Simulation summary

Calculations on Al2Ga4P3As3 (space group P1) with PBEsol0 (remark: doubtful: it includes the strain energy of another functional's geometry) yield an energy of mixing ΔE_mix (reference states: Al2PAs and Ga2PAs, both in space group R3m) of 2.283 meV per atom.